{"formula": "copper", "sg": "Fm3̄m", "case": "complex of an interstitial H atom and a substitutional S_Cu defect, 108-site supercell", "xc": "r²SCAN", "remark": "not checked against measurements; only an order of magnitude, with no vibrational entropy", "log₁₀ K_pair at 100 °C (dilute-limit equilibrium ratio of pair concentration to the product of isolated-solute concentrations, all per host atom)": 1.2, "log₁₀ K_pair at 400 °C (dilute-limit equilibrium ratio of pair concentration to the product of isolated-solute concentrations, all per host atom)": 1.1}
{"formula": "aluminum", "sg": "Fm3̄m", "case": "H-N interstitial pair, 108-site supercell", "xc": "PBEsol on rescaled r²SCAN geometries", "remark": "not checked against measurements; takes r2SCAN's k-mesh correction, which is too large for this functional; only an order of magnitude, with no vibrational entropy", "log₁₀ K_pair at 100 °C (dilute-limit equilibrium ratio of pair concentration to the product of isolated-solute concentrations, all per host atom)": 2.4, "log₁₀ K_pair at 400 °C (dilute-limit equilibrium ratio of pair concentration to the product of isolated-solute concentrations, all per host atom)": 1.8}